Calculated properties

[SevenNet-l3i5 (machine-learned potential)] orthorhombic Ba2SnBi2 (Ibam) (remark: doubtful: it relaxed to a cell whose proportions differ from the given one's by over 8%; without LO-TO splitting): top zone-centre optical mode = 98 cm⁻¹